Compound & Space group & Method & Theoretical density [g/cc] & ΔE vs. competing phases [meV/atom] & Cohesive energy per atom [eV atom⁻¹] & DOS(E$_F$) [per eV per atom] \\
\hline
Ag2PbCdTe4 & I-4 & r2SCAN+rVV10 & 6.36 & 111 & 2.77 & 0.12 \\